## ordered CsAlBr1.5Cl1.5 (Fmm2), lattice parameters set to Cs2Tl2Br3Cl3 values
LDA results
remark: doubtful: a control may not isolate what it is meant to, or may not be quite as described
hole mass (harmonic mean over directions): 1.042 m_e

## AuZnGaAs2 (P2/m), on the lattice of AgZnGaAs2
PBE results
mean distance to the nearest neighbour: 2.665 Å
mean distance from the Au site to its 8 nearest neighbours: 2.810 Å

## BaPbHf2O6 (Pmm2)
PBEsol results
lowest optical phonon at the zone centre (negative if imaginary): 34.65 cm⁻¹

## Hg2PbSe2Te (Immm)
WC results
remark: without LO-TO splitting
top optical phonon: 148 cm⁻¹